formula; symmetry; system; method; remark; formation energy per atom [eV per atom]; experiment
HfZr2MoN4; C2/m; -; PET-OMat-S (machine-learned potential); -; -1.45; -
Pd3Si2; P-6m2; -; WC; doubtful: it includes the strain energy of another functional's geometry; -0.41; -
Y2Cl3Br3; Pm; -; PET-MAD-S 1.6 (machine-learned potential); -; -2.45; -
Li2GaAlO4; Pc; -; r²SCAN; doubtful: it includes the strain energy of another functional's geometry; -2.62; -
CdIn2GeO6; P-6m2; -; PBE+D3(BJ); -; -1.35; -
HfMoCo4; F-43m; -; PBE+rVV10L; doubtful: it includes the strain energy of another functional's geometry; -0.13; -
TiVO3; R3c; -; PBE; -; -2.63; -
SrSc2HfO6; Pmc2_1; -; MACE-MPA-0 (machine-learned potential); -; -3.49; -
Ni2TlSb; Cmc2_1; -; PBE; -; 0.07; -
TiSnS2Se2; -; sheet; LDA; -; -0.73; -
Ga5AlP6; P3m1; -; r2SCAN+rVV10; doubtful: it includes the strain energy of another functional's geometry; -0.54; -
HfSSe; P2/m; -; r2SCAN+rVV10; doubtful: it includes the strain energy of another functional's geometry; -1.72; -
ScGaN2; P3m1; -; PBE; doubtful: it includes the strain energy of another functional's geometry; -0.92; -
TiC2O6; C2; -; PBEsol; -; -1.72; -
CrCoSeTe; P3m1; -; PBEsol; -; -0.06; -
A15 Nb3Ga; -; -; SevenNet-l3i5 (machine-learned potential); -; -0.17; -
InGa2AlSb4; R3m; -; PBEsol; -; -0.09; -
GeHf3O8; Amm2; -; PW91; doubtful: it includes the strain energy of another functional's geometry; -3.02; -
Cu3Mn3BiSb2; P3m1; -; PBEsol; -; 0.22; -
In5P2As2Sb; R3m; -; MACE-MPA-0+D3(BJ) (machine-learned potential); -; -0.13; -
TeO2; P2_12_12_1; -; PBE; doubtful: it relaxed to a cell whose proportions differ from the given one's by over 8%; -0.76; TeO2 (P41212): formation enthalpy = -322.6 kJ/mol (298 K)
La2AsF2Cl; P4mm; -; r²SCAN; -; -3.15; -
Cd3Zn3Se2Te4; P3m1; -; PBE; -; -0.49; -
PtS2; P-3m1; -; optB88-vdW; doubtful: it relaxed to a cell whose proportions differ from the given one's by over 8%; -0.58; formation enthalpy = -110.4 kJ/mol (298 K)
TaGeC2; P6_3mc; -; PBEsol; -; 0.39; -
HfZrGe2O8; Pm; -; PBE; -; -2.46; -
In2NSe; R-3m; -; PET-OMat-S (machine-learned potential); -; 0.08; -
Cu6SeS5; P3m1; -; PBE; -; -0.19; -
TbCo6Ge6; P6/mmm; -; PBE; -; -0.34; -
Ge9Si2C5; Pm; -; LDA; -; 0.65; -
RbNa2FeO3; Pnma; -; PBE+U; -; -1.69; -
AsGaAl2N4; Pm; -; PBE; doubtful: it includes the strain energy of another functional's geometry; -0.48; -